crystal & symmetry & system & method & result & measured \\
\hline
Pb2Sm2O7 & Fd-3m & element: Sm & r2SCAN, harmonic & frequency of the lowest-lying optic mode at the Brillouin-zone centre (r²SCAN, imaginary taken as negative) 76 cm^-1; highest zone-centre mode frequency from r²SCAN, neglecting LO–TO splitting 636 cm^-1; r2SCAN minimum phonon frequency ω_min over cell-doubling modes (< 0 if imaginary) 64 cm^-1; max. imag. phonon freq. (r2SCAN, listed as negative, 0 if none) 0 cm^-1; highest lattice vibrational frequency from the r2SCAN meta-GGA 650 cm^-1; r²SCAN mean phonon frequency 294 cm^-1 & - \\
HfAgRbTe3 & P21/m & - & r2SCAN+rVV10 & m*_DOS,e 1.19 m0; electron effective mass in the lightest direction 0.26 m0; electron effective mass in the heaviest direction 21.67 m0; splitting between the lowest and next conduction bands at the conduction band minimum 0.36 eV; hole DOS mass 0.79 m0; hole effective mass in the lightest direction 0.18 m0 & - \\
CoMoP2 & P63/mmc & - & r2SCAN meta-GGA & magnetic moment per atom 0.00 Bohr magnetons per atom & - \\
TiTeSe & P21/m & - & r2SCAN meta-GGA & width of the photon-energy interval showing hyperbolic behaviour 0.00 eV; C* 5; perceptual lightness L* 62; red–green coordinate a* 5; CIELAB b* -1; lowest of the three principal plasma energies 0.53 eV & - \\
AlNaSi & P4/nmm & - & r2SCAN meta-GGA & calculated density 2.10 g cm⁻³; E_hull (compound itself excluded from the hull) -102 meV/atom; cohesive energy per atom 3.26 eV/atom; total DOS at the Fermi energy 0.13 per eV per atom & - \\
CuAsSe & Pnma & - & r2SCAN meta-GGA & calculated density 5.62 g cm⁻³; cohesive energy per atom 3.27 eV/atom; total DOS at the Fermi energy 0.087 per eV per atom & CuAsSe (Pbcn): density 5.5 g/cm³ (single crystal, measured density) \\
B2 PdCa & - & - & r2SCAN meta-GGA & flat-surface absorptance averaged over the solar spectrum 31 %; localized surface plasmon resonance quality factor −ε1/ε2 at 633 nm 1.54; spectral reflectance at 633 nm 75 %; light transmittance τv of a layer of thickness 10 nm under daylight illumination 50 % & - \\
CoScH3 & Cmcm & - & r2SCAN meta-GGA & atomic volume 7.8 Å³/atom & - \\
SnCs2Ge3O9 & P63/m & - & HSE06 hybrid DFT & computed band gap 4.80 eV & - \\
SbF4 & Cm & - & r2SCAN+D4 & calculated density 4.20 g cm⁻³; E_hull (compound itself excluded from the hull) 92 meV/atom & - \\
Li4KSb4 & Immm & wavelength: 633, thickness: 10 & DFT (PBEsol) & lowest of the three principal plasma energies 3.64 eV; spectral reflectance at 633 nm 43 %; localized surface plasmon resonance quality factor −ε1/ε2 at 633 nm 1.55; perceptual lightness L* 75; red–green coordinate a* -5; CIELAB b* -2 & - \\
Rb2ZrAs2 & Ibam & - & a learned potential, harmonic, on a structure that the potential relaxed and DFT didn't & lowest Γ-point optical phonon frequency from a machine-learned potential (negative if imaginary) 47 cm^-1; MLIP highest zone-center phonon frequency without the non-analytical correction 298 cm^-1; phonon ω_min over cell-doubling q (ML potential, < 0 if imaginary) 13 cm^-1; wavenumber of the largest imaginary mode from a machine-learned force field (written as negative, 0 if absent) 0 cm^-1; phonon ω_max (MLIP) 300 cm^-1; average phonon frequency from a machine-learning interatomic potential 114 cm^-1 & - \\